Computed values

r²SCAN predicts that Zr(SeO3)2 in #14 has an elastic constant (C11) of 84.7 GPa, an elastic constant (C12) of 41.5 GPa, an elastic constant (C13) of 26.6 GPa, an elastic constant (C22) of 90.3 GPa, an elastic constant (C23) of 39.3 GPa and an elastic constant (C33) of 48.7 GPa.